Computed values

UIrSi3 [I4mm], substitutional Pt on the Ir site, 1 in 5 by OFR2 (remark: doubtful: it includes the strain energy of another functional's geometry) -> substitutional energy 0.25 eV
MgLa4Ru [F-43m], Fe substituting for Ru, 1 in 4 by DFT-PBEsol -> substitutional energy 0.97 eV
TiW7 [P4/mmm], V substituting for Ti, 1 in 4 by PET-OMat-S (machine-learned potential) -> substitutional energy 0.09 eV
Ti2Nb4N3 [Cm], W substituting for Nb (site 3 of 3), 1 in 12 by PET-OMat-S (machine-learned potential) -> substitutional energy 0.86 eV
Au4InSn2 [Pbam], substitutional Zn on the In site, 1 in 4 by DFT-r2SCAN -> substitutional energy 0.45 eV
Y3Ru2Au [P4/mmm], Li substituting for Au, 1 in 4 by DFT-PBEsol -> substitutional energy 1.41 eV
copper niobate (CuNb2O6) [P-1], substitutional Fe on the Cu site, 1 in 4 by DFT-PBEsol (remark: not the ground state) -> substitutional energy -1.24 eV
Li2BaSiSSe3 [Cm], substitutional Br on the Se site (site 1 of 2), 1 in 12 by WC (remark: doubtful: it includes the strain energy of another functional's geometry) -> substitutional energy 0.90 eV
L12 Ni3Sn, substitutional Zn on the Sn site, 1 in 8 by SCAN+rVV10 -> substitutional energy 0.59 eV
ilmenite-type magnesium metagermanate [R-3], substitutional Sn on the Mg site, 1 in 8 by MACE-MPA-0 (machine-learned potential) -> substitutional energy 4.87 eV
Ga7AlTe2Se6 [P3m1], In substituting for Ga (site 3 of 7), 1 in 28 by PET-OMat-S (machine-learned potential) (remark: doubtful: it includes the strain energy of another functional's geometry) -> substitutional energy 0.15 eV
Pd20Te7 [R-3], I substituting for Te (12-fold site), 1 in 14 by PET-OMat-S (machine-learned potential) -> substitutional energy 1.27 eV
B2 ruthenium monosilicide, substitutional Cu on the Si site, 1 in 16 by PET-OMat-S (machine-learned potential) -> substitutional energy 0.82 eV
CsK2Sb [Fm-3m], Ra substituting for Cs, 1 in 8 by DFT-r2SCAN (remark: doubtful) -> substitutional energy 0.96 eV
Ta2PdS6 [C2/m], substitutional Se on the S site (site 2 of 3), 1 in 18 by PET-OMAD-S (machine-learned potential) (remark: doubtful: it includes the strain energy of another functional's geometry) -> substitutional energy 0.33 eV
BaAu2SiSe4 [I222], substitutional Ga on the Si site, 1 in 4 by r2SCAN+rVV10+SOC (remark: doubtful: it includes the strain energy of another functional's geometry) -> substitutional energy -0.25 eV
CdHg2Zn3S6 [P3m1], substitutional B on the Zn site (site 2 of 3), 1 in 9 by optB88-vdW (remark: doubtful: it includes the strain energy of another functional's geometry) -> substitutional energy 2.75 eV
silver thioarsenate (Ag3AsS4) [Pmn21], substitutional Br on the S site (site 1 of 3), 1 in 16 by r2SCAN+D4 -> substitutional energy -0.06 eV
ZrMoSe3Te [P3m1], Sb substituting for Se (site 2 of 3), 1 in 12 by rVV10 -> substitutional energy 1.40 eV
La2CoPdC [P4/mmm], substitutional Cd on the Pd site, 1 in 6 by DFT-PBEsol -> substitutional energy 0.74 eV
Ba2MgGa7 [P-4m2], substitutional Sn on the Mg site, 1 in 4 by r2SCAN+D3(BJ) -> substitutional energy -0.11 eV
tantalum arsenide (TaAs) [I41md], substitutional Ag on the Ta site, 1 in 18 by DFT-PBEsol -> substitutional energy 3.37 eV
6R-TaSe2 [R3m], Cu substituting for Ta (site 1 of 2), 1 in 8 by MACE-MPA-0 (machine-learned potential) (remark: doubtful: it includes the strain energy of another functional's geometry) -> substitutional energy 2.62 eV
Ta2Co [I4/mcm], substitutional Hf on the Ta site, 1 in 16 by DFT-HSE06 -> substitutional energy 0.24 eV